Computed values

DFT-HSE06 predicts that monoclinic lead cadmium telluride Pb₄CdTe₅ (space group C2/m) (at 3 gigapascals) has a calculated band gap Eg of 0.58 eV.

PBEsol+U+SOC predicts that rhombohedral calcium manganese chloride CaMnCl₆ (space group R3̄) has a calculated band gap Eg of 0.93 eV.

mBEEF gives Pt3S5Se (space group R3) a calculated band gap Eg of 0.79 eV.

DFT-HSE06 predicts that A-type Dy₂O₃ (cell parameters taken from Pm₂O₃) (remark: doubtful) has a calculated band gap Eg of 5.00 eV. Experiment gives unstrained Dy2O3 (Ia-3) a band gap of 4.9 eV.

DFT-PBEsol predicts that tetragonal Cu-In-Sn compound Cu₃In₄Sn (space group P4mm) has a calculated band gap Eg of 0.00 eV.

revTPSS predicts that δ-HfN (ε_[111] = -1.2%, uniaxial) has a calculated band gap Eg of 0.00 eV. When unstrained HfN (Fm-3m) is measured, the band gap is 0 eV (a metal, no gap).

DFT-HSE06 predicts that V10Ru (space group C2/m) has a calculated band gap Eg of 0.00 eV.

PBE0 predicts that triclinic C₈H₆Cl₄ (space group P1̄) (cell parameters taken from C₈H₆Br₄) has a calculated band gap Eg of 5.17 eV.